DFT results

compound, system, functional, remark, result
amorphous HfAl2O5, "reaction Hf-O + H2 → Hf-H + H-O of one molecule with one Hf-O bond, at one 2 Å bond picked as typical, with the attacked Hf bonded to 7 O, and the leaving O to 1 Al and 2 Hf at angles of 103° and 121° to the bond, at the transition state", r²SCAN+rVV10, a learned potential made the glass; the attacked bond doesn't fully break, imag. freq. (rest of host fixed) 491 cm^-1; internuclear distance r between the attacked hafnium and the leaving oxygen 2.15 Å; interatomic distance from the attacked Hf center to the attacking H of the reacting molecule 2.07 Å; H···H distance (attacking atom of the molecule to transferred atom) 1.16 Å; leaving O–transferred H separation 1.12 Å
amorphous WO3, "reaction W-O + NH3 → W-NH2 + H-O of one molecule with one W-O bond, at one 1.93 Å bond picked as typical, with the attacked W bonded to 6 O, and the leaving O to 2 W at an angle of 109° to the bond, at the transition state", r²SCAN+rVV10, "a learned potential made the glass; its cells are open ones, with large voids; the attacked bond doesn't fully break", imag. freq. (rest of host fixed) 660 cm^-1; internuclear distance r between the attacked tungsten and the leaving oxygen 2.16 Å; distance between the attacked W and the N of the molecule 2.10 Å; d(N_molecule–H_transferred) 1.49 Å; leaving O–transferred H separation 1.07 Å